InCsBr2 [C2/c, no. 15], (001)-oriented surface, 10.0-Å-thick slab | PBEsol | average distance from each atom to its closest neighbor: 3.081 Å | height difference between the highest and lowest nuclei in the film: 7.151 Å | min. internuclear distance: 2.866 Å